Simulation summary

With DFT-PBE, we obtain for the (0001) surface plane of corundum-type indium(III) oxide (7.3 Å film) (remark: doubtful: it includes the strain energy of another functional's geometry) a surface formation energy of 1.10 J/m2.